DFT results

OFR2 gives a (001) film of Cu₂Al (t ≈ 11 Å, outermost Al atoms replaced with Sn) a WF of 4.4 eV. DFT-PBEsol gives a (110) film of Pd₃In₂Sb (≈12-Å-thick layer with the outermost In substituted by Tl, indices in the ordered crystal's lattice basis) a WF of 4.4 eV. DFT-HSE06 predicts that the (10-10) facet of WCo₅ (space group P-62m, #189) (7.5 Å thick film) (remark: doubtful) has a WF of 4.7 eV. r2SCAN+D3(BJ)-ATM gives the (010) surface of MgSc5Se6 (space group C2/m) (17.2 Å film) a WF of 3.0 eV. DFT-HSE06 gives the (311) facet of fluorite-type PtSn₂ (3.9 Å thick film) a WF of 4.3 eV. DFT-PBEsol predicts that the (11-20) facet of NiAgCu₄Al₂ (space group R3m, #160) (4.1 Å thick film) has a WF of 4.6 eV. DFT-r2SCAN gives the (101) facet of Hf₄MoGe₃ (space group I4/mcm, #140) (7.0 Å thick film) a WF of 3.7 eV. r2SCAN+D3(BJ) gives the (001) surface of Cu8Sn (space group I4/mmm) (3.7 Å film) a WF of 4.5 eV. DFT-r2SCAN predicts that the (110) surface of Fe3Pt2Ni (space group P4/mmm) (5.6 Å film) has a WF of 4.8 eV. DFT-PBEsol gives the (100) facet of SrB₂C₂ (space group P4/mbm, #127) (13.5 Å thick film) a WF of 4.3 eV. r2SCAN+SOC gives the (11-20) facet of LaPt₂PdSi₂ (space group P-3m1, #164) (10.5 Å thick film) a WF of 4.2 eV. DFT-HSE06 gives the (110) surface of Y2NiZn (space group P4/mmm) (4.8 Å film) a WF of 3.2 eV. DFT-r2SCAN predicts that the (10-10) facet of Zr₃RhNi₂Ga₃ (space group P-62m, #189) (12.0 Å thick film) has a WF of 4.0 eV. HISS predicts that the (001) facet of ZrAuAl₂ (space group Cmcm, #63) (13.4 Å thick film) has a WF of 4.3 eV. DFT (LDA) predicts that the (100) surface of TiVAs (space group P4/nmm) (8.9 Å film) has a WF of 4.1 eV. MS0 gives the (101) facet of MnGe₂ (space group I4/mcm, #140) (13.2 Å thick film) a WF of 4.4 eV. DFT-r2SCAN predicts that a (100) film of Ni₂InSn₂ (t_film ≈ 9 Å, surface ∥ parent {100}_tet, Si replacing the outermost Sn) has a WF of 4.7 eV. DFT-PBEsol predicts that the (10-10) facet of Pt₃Cu (space group R-3m, #166) (6.3 Å thick film) has a WF of 5.6 eV. HISS gives the (100) facet of Pt₅Cu₂Ga (space group Pbam, #55) (13.4 Å thick film) a WF of 4.9 eV. r2SCAN+SOC predicts that the (100) surface of La8AgGa2 (space group C2/m) (18.1 Å film) has a WF of 2.9 eV. DFT (LDA) gives neutral Si on the In site (SiIn) in a sheet of InSiS₃ (calculated in a cell of 30 atoms) (remark: doubtful) a WF of 5.1 eV. DFT-PBEsol gives the (100) facet of Ti₄VIr₃ (space group I4/mmm, #139) (4.3 Å thick film) a WF of 4.3 eV. BEEF-vdW gives a (001) film of Mg4In5Ga (about 14 Å thick (on the ordered crystal's own axes)) a WF of 4.0 eV. r2SCAN+rVV10 predicts that the (001) facet of MnP-type NiSi (11.0 Å thick film) has a WF of 4.6 eV. Experimentally, NiSi (Pnma) has a work function of 4.82 eV.